Calculated properties

With transition-state theory on r2SCAN+rVV10 (no better than guessing on published processes), we obtain for the initial uptake of tricarbonyl(trimethylenemethane)ruthenium after the inhibitor trimethoxy(propyl)silane (100 Pa; a full layer wherever it stays) on adsorbate-free C54-TiSi2(001) with respect to amorphous SiO2 with 4.1 surface OH groups/nm² (precursor at 10 Pa) (remark: this method missed its lab check on sticking probabilities; first steps on ideal surfaces, not a film's selectivity; one patch of a glass that a learned potential made; the limits are for a further step that takes 1 s or no time; the reference surface relaxed to a lower form; the slab has a lower form; this approach missed its lab check on selectivity; uptake on TiSi2(001) is rough) a lower limit of log10 of the uptake rate on TiSi2(001) over that on SiO2 (150 °C) of 4.1, a lower limit of log10 of the uptake rate on TiSi2(001) over that on SiO2 (250 °C) of 7.3, a lower limit of log10 of the uptake rate on TiSi2(001) over that on SiO2 (350 °C) of 7.0, a upper limit of log10 of the uptake rate on TiSi2(001) over that on SiO2 (150 °C) of 7.0, a upper limit of log10 of the uptake rate on TiSi2(001) over that on SiO2 (250 °C) of 8.8 and a upper limit of log10 of the uptake rate on TiSi2(001) over that on SiO2 (350 °C) of 10.3.